GaAlSb2 [I-42d]; an optimally tuned hybrid (PBE-based); short-range HFX fraction αSR (tuned): 27.4 %; Wannier function spread (tuning orbital): 3.93 Å²
LGSe [Pna21]; an optimally tuned hybrid (PBE-based); short-range HFX fraction αSR (tuned): 36.8 %; Wannier function spread (tuning orbital): 2.22 Å²
cubic barium stannate [Pm-3m]; an optimally tuned hybrid (PBE-based); short-range HFX fraction αSR (tuned): 24.9 %; Wannier function spread (tuning orbital): 1.00 Å²
potassium ditungstate [Cmce]; an optimally tuned hybrid (PBE-based); short-range HFX fraction αSR (tuned): 28.6 %; Wannier function spread (tuning orbital): 1.05 Å²
LiY2CuSe4 [P21/c]; an optimally tuned hybrid (PBE-based); short-range HFX fraction αSR (tuned): 40.0 %; Wannier function spread (tuning orbital): 2.46 Å²
CaIn2Se4 [R-3m]; an optimally tuned hybrid (PBE-based); short-range HFX fraction αSR (tuned): 38.4 %; Wannier function spread (tuning orbital): 2.32 Å²
In8SeS5Cl6 [Cm]; an optimally tuned hybrid (PBE-based); short-range HFX fraction αSR (tuned): 23.2 %; Wannier function spread (tuning orbital): 2.44 Å²
Cd3SnP2Se2 [P-4m2]; an optimally tuned hybrid (PBE-based); short-range HFX fraction αSR (tuned): 21.3 %; Wannier function spread (tuning orbital): 3.68 Å²
Ga2TaSbO8 [C2/c]; an optimally tuned hybrid (PBE-based); short-range HFX fraction αSR (tuned): 25.9 %; Wannier function spread (tuning orbital): 0.92 Å²
CsY2CuSe4 [Cmcm]; an optimally tuned hybrid (PBE-based); short-range HFX fraction αSR (tuned): 38.7 %; Wannier function spread (tuning orbital): 2.75 Å²
Cu2ZnSiTe2Se2 [C2]; an optimally tuned hybrid (PBE-based); short-range HFX fraction αSR (tuned): 26.8 %; Wannier function spread (tuning orbital): 0.72 Å²
Li2CdSiSe4 [Pmn21]; an optimally tuned hybrid (PBE-based); short-range HFX fraction αSR (tuned): 37.2 %; Wannier function spread (tuning orbital): 2.15 Å²
orthorhombic bismuth(III) selenide; an optimally tuned hybrid (PBE-based); short-range HFX fraction αSR (tuned): 20.9 %; Wannier function spread (tuning orbital): 3.99 Å²
Ag2In2SiS6 [Cc]; an optimally tuned hybrid (PBE-based); short-range HFX fraction αSR (tuned): 27.3 %; Wannier function spread (tuning orbital): 2.05 Å²
ordered Ba1.5Sr1.5BeO4 [C2]; an optimally tuned hybrid (PBE-based); short-range HFX fraction αSR (tuned): 25.3 %; Wannier function spread (tuning orbital): 1.51 Å²
LiTeO3 [R3]; an optimally tuned hybrid (PBE-based); short-range HFX fraction αSR (tuned): 24.8 %; Wannier function spread (tuning orbital): 0.91 Å²
Hf2ON2 [P1]; an optimally tuned hybrid (PBE-based); short-range HFX fraction αSR (tuned): 18.0 %; Wannier function spread (tuning orbital): 1.83 Å²
Ca7Mg2Te4Se5 [Imm2]; an optimally tuned hybrid (PBE-based); short-range HFX fraction αSR (tuned): 41.4 %; Wannier function spread (tuning orbital): 2.99 Å²
CuSi2P3 [Cc]; an optimally tuned hybrid (PBE-based); short-range HFX fraction αSR (tuned): 21.6 %; Wannier function spread (tuning orbital): 3.03 Å²
Ba3In4O9 [R32]; an optimally tuned hybrid (PBE-based); short-range HFX fraction αSR (tuned): 23.4 %; Wannier function spread (tuning orbital): 1.64 Å²
SrAgAsO4 [Cmcm]; an optimally tuned hybrid (PBE-based); short-range HFX fraction αSR (tuned): 42.8 %; Wannier function spread (tuning orbital): 1.13 Å²
CdBe3Te4 [I-42m]; an optimally tuned hybrid (PBE-based); short-range HFX fraction αSR (tuned): 34.9 %; Wannier function spread (tuning orbital): 3.43 Å²
K2Zn3O4 [C2/c]; an optimally tuned hybrid (PBE-based); short-range HFX fraction αSR (tuned): 26.3 %; Wannier function spread (tuning orbital): 1.07 Å²
cubic K2Sn2O3; an optimally tuned hybrid (PBE-based); short-range HFX fraction αSR (tuned): 44.3 %; Wannier function spread (tuning orbital): 1.87 Å²
BeGeN2 [P21]; an optimally tuned hybrid (PBE-based); short-range HFX fraction αSR (tuned): 25.1 %; Wannier function spread (tuning orbital): 1.27 Å²
AgInSnSe2S2 [Imma]; an optimally tuned hybrid (PBE-based); short-range HFX fraction αSR (tuned): 23.5 %; Wannier function spread (tuning orbital): 4.78 Å²
AgHg2BS4 [I-42m]; an optimally tuned hybrid (PBE-based); short-range HFX fraction αSR (tuned): 24.0 %; Wannier function spread (tuning orbital): 2.21 Å²
rooseveltite (bismuth arsenate); an optimally tuned hybrid (PBE-based); short-range HFX fraction αSR (tuned): 25.7 %; Wannier function spread (tuning orbital): 0.91 Å²
thallium gallium telluride [I4/mcm]; an optimally tuned hybrid (PBE-based); short-range HFX fraction αSR (tuned): 25.4 %; Wannier function spread (tuning orbital): 5.78 Å²
Ba4Sb2O [Pcca]; an optimally tuned hybrid (PBE-based); short-range HFX fraction αSR (tuned): 35.2 %; Wannier function spread (tuning orbital): 4.79 Å²
zinc tungstate [P2/c]; an optimally tuned hybrid (PBE-based); short-range HFX fraction αSR (tuned): 22.3 %; Wannier function spread (tuning orbital): 1.08 Å²
BaPdSnS4 [I4/mcm]; an optimally tuned hybrid (PBE-based); short-range HFX fraction αSR (tuned): 27.7 %; Wannier function spread (tuning orbital): 2.22 Å²